Calculated properties

- layered hexagonal ZnO doped with 25 cat% Be, held flat, εxx = εyy = -2% referred to the wurtzite phase's (0001) plane, one SQS realization, Zn36Be12O48: r2SCAN+rVV10 volume per cation 21.42 Å3, ratio of the c to the a lattice parameter 1.784, average in-plane normal stress, (σ1 + σ2)/2, tension positive -12.6 GPa
- polar orthorhombic (Pca21) Hf0.5Zr0.5O2 with Sr on 3.12% of the cation sites and compensating vacancies on 1.56% of the O sites, (111) film at -3% biaxial strain, one quasi-random Zr16Hf15SrO63 cell, uniform polarization reversal with oxygen crossing the cation planes, through Pbcm: r2SCAN+rVV10 average volume per cation in the transition-state structure 32.15 Å3, calculated E_gap (at the transition state) 3.9 eV
- Sn-substituted Pca2₁ Hf0.5Zr0.5O2, 6.25% of cation sites, (111) film, -2% biaxial strain, one Hf15Zr15Sn2O64 SQS: r2SCAN+rVV10 volume per cation 32.70 Å3, average polar anion displacement relative to the fluorite structure 0.298 Å, average in-plane normal stress, (σ1 + σ2)/2, tension positive -8.6 GPa
- polar o-phase Hf0.5Zr0.5O2 (Pca2_1) doped with Mg on 3.12% of cation sites, with 1.56% of the O sites vacant for charge compensation and a further 1.56% vacant uncompensated, stress-free cell, one SQS of composition Zr16Hf15MgO62, uniform +P to -P reversal, polar ↔ spacer layers: r2SCAN+rVV10 average volume per cation in the transition-state structure 33.47 Å3, calculated E_gap (at the transition state) 1.6 eV
- layered hexagonal phase of GaN containing lithium at 12.5% and hafnium at 25% of the cation sites, constrained to stay flat, 0 GPa, Ga30Hf12Li6N48 quasirandom supercell, single configuration: r2SCAN+rVV10 volume per cation 23.52 Å3, ratio of the c to the a lattice parameter 1.328
- wurtzite Al0.75Sc0.25N:Zr with 6.25% cation-site substitution and 2.08% of cation sites vacant for charge compensation, (0001) thin film, in-plane biaxial strain +2%, one Al32Sc12Zr3N48 quasirandom supercell, homogeneous ferroelectric switching along the path through the planar h-BN-like configuration: r2SCAN+rVV10 average volume per cation in the transition-state structure 21.32 Å3, transition-state c/a ratio 1.320, calculated E_gap (at the transition state) 1.9 eV
- Hf0.5Zr0.5O2 (polar orthorhombic Pca2₁) doped with Be on 3.12% of the cation sublattice and charge-balanced by vacancies on 1.56% of O sites, film orientation (001), biaxial strain 0%, one Zr16Hf15BeO63 SQS, switching path: uniform, via tetragonal: r2SCAN+rVV10 (remark: the tetragonal structure is distorted) average volume per cation in the transition-state structure 33.53 Å3, calculated E_gap (at the transition state) 4.4 eV
- polar orthorhombic Hf0.5Zr0.5O2 with both Si substitution (6.25% of cation sites) and uncompensated O-site vacancies (1.56% of O sites), stress-free cell, one SQS of composition Hf15Zr15Si2O63, uniform +P to -P reversal, polar ↔ spacer layers: r2SCAN+rVV10 average volume per cation in the transition-state structure 33.31 Å3, calculated E_gap (at the transition state) 1.6 eV
- magnesium- and tantalum-codoped wurtzite AlN, with 25% and 12.5% of cation sites occupied, respectively, (0001) thin film, in-plane biaxial strain -3%, one Al30Mg12Ta6N48 quasirandom supercell, homogeneous ferroelectric switching along the path through the planar h-BN-like configuration: r2SCAN+rVV10 average volume per cation in the transition-state structure 19.65 Å3, transition-state c/a ratio 1.492, calculated E_gap (at the transition state) 1.0 eV
- nitrogen-doped Hf0.5Zr0.5O2, monoclinic P21/c polymorph, 3.12% anion-site substitution, 1.56% of O sites vacant as compensation, polar-phase (111) in-plane lattice, ε∥ = +2%, this phase in its lowest-energy epitaxial orientation, single quasirandom Hf16Zr16O61N2 supercell: r2SCAN+rVV10 volume per cation 33.70 Å3, average in-plane normal stress, (σ1 + σ2)/2, tension positive -2.3 GPa
- Sr- and W-codoped o-HfO2 (Pca2₁), Sr at 6.25% and W at 6.25% of the cation sublattice, zero stress, one Hf28Sr2W2O64 SQS supercell, coherent switching path through the t-phase: r2SCAN+rVV10 average volume per cation in the transition-state structure 33.92 Å3, calculated E_gap (at the transition state) 3.1 eV
- Hf0.5Zr0.5O2 (polar orthorhombic Pca2₁) doped with Zn on 3.12% of the cation sublattice and charge-balanced by vacancies on 1.56% of O sites, film orientation (001), biaxial strain +2%, one Zr16Hf15ZnO63 SQS, switching path: uniform, via tetragonal: r2SCAN+rVV10 (remark: the band's highest image may be no saddle; the tetragonal structure is no minimum here, so the path may pass by others) average volume per cation in the transition-state structure 34.51 Å3, calculated E_gap (at the transition state) 4.3 eV
- antipolar orthorhombic Pbca Hf0.5Zr0.5O2 with a barium cation fraction of 3.12% and a compensating oxygen-vacancy concentration of 1.56% of O sites, polar-phase (001) in-plane lattice, ε∥ = +3%, this phase in its lowest-energy epitaxial orientation, single quasirandom Zr16Hf15BaO63 supercell: r2SCAN+rVV10 volume per cation 34.60 Å3, average in-plane normal stress, (σ1 + σ2)/2, tension positive 9.4 GPa
- rock salt ZnO with Co on 4.17% of the cation sites, stress-free, one quasi-random Zn46Co2O48 cell: r2SCAN+rVV10 volume per cation 19.23 Å3, spin-only net moment per cell, calculation started from ferromagnetic alignment 6 Bohr magnetons
- Y- and P-codoped o-HfO2 (Pca2₁), Y at 3.12% and P at 3.12% of the cation sublattice, zero stress, one Hf30YPO64 SQS supercell, coherent switching path through the t-phase: r2SCAN+rVV10 average volume per cation in the transition-state structure 33.50 Å3, calculated E_gap (at the transition state) 4.8 eV
- Sr- and Mo-codoped o-ZrO2 (Pca2₁), Sr at 3.12% and Mo at 3.12% of the cation sublattice, zero stress, single Zr30SrMoO64 SQS, homogeneous polarization switching via Pbcm, O ions crossing the cation planes: r2SCAN+rVV10 average volume per cation in the transition-state structure 33.36 Å3, calculated E_gap (at the transition state) 2.2 eV
- layered hexagonal phase of AlN containing magnesium at 37.5% and tungsten at 12.5% of the cation sites, constrained to stay flat, 0 GPa, Al24Mg18W6N48 quasirandom supercell, single configuration: r2SCAN+rVV10 volume per cation 21.65 Å3, ratio of the c to the a lattice parameter 1.248, spin-only net moment per cell, calculation started from ferromagnetic alignment 1 Bohr magnetons
- layer-ordered wurtzite AlN with all dopants in every second basal plane (Mg on 25% and Zr on 25% of all cation sites), σ = 0, Al24Mg12Zr12N48 cell, lowest unconstrained +P → −P path found for 48 f.u.: r2SCAN+rVV10 average volume per cation in the transition-state structure 23.52 Å3, transition-state c/a ratio 1.333, calculated E_gap (at the transition state) 2.3 eV
- wurtzite GaN with Sr on 12.5% of the cation sites and Sn on 12.5% of the cation sites, stress-free, one quasi-random Ga36Sr6Sn6N48 cell, lowest unconstrained path found for polarization reversal in 48 formula units: r2SCAN+rVV10 average volume per cation in the transition-state structure 25.81 Å3, transition-state c/a ratio 1.605, calculated E_gap (at the transition state) 0.6 eV
- HfO2 (polar orthorhombic Pca2₁) doped with Gd on 12.5% of the cation sublattice and charge-balanced by vacancies on 3.12% of O sites, (111) thin film, in-plane biaxial strain 0%, one Hf28Gd4O62 quasirandom supercell, homogeneous ferroelectric switching along the polar/spacer layer-exchange path: r2SCAN+rVV10 (remark: 4f levels left out) average volume per cation in the transition-state structure 33.98 Å3, calculated E_gap (at the transition state) 4.3 eV
- wurtzite AlN with Be on 25% of the cation sites and Si on 25% of the cation sites, stress-free, one quasi-random Al24Be12Si12N48 cell, uniform polarization reversal through the layered hexagonal structure: r2SCAN+rVV10 average volume per cation in the transition-state structure 18.00 Å3, transition-state c/a ratio 1.337, calculated E_gap (at the transition state) 2.6 eV
- wurtzite Al0.67Sc0.33N with C on 2.08% of the anion sites and O on 2.08% of the anion sites, stress-free, one quasi-random Al32Sc16CN46O cell, lowest unconstrained path found for polarization reversal in 48 formula units: r2SCAN+rVV10 average volume per cation in the transition-state structure 23.24 Å3, transition-state c/a ratio 1.508, calculated E_gap (at the transition state) 2.8 eV
- Ce-substituted Pca2₁ ZrO2, 12.5% of cation sites, polar-phase (001) in-plane lattice, ε∥ = -2%, this phase in its lowest-energy epitaxial orientation, single quasirandom Zr28Ce4O64 supercell: r2SCAN+rVV10 volume per cation 34.73 Å3, average in-plane normal stress, (σ1 + σ2)/2, tension positive -1.5 GPa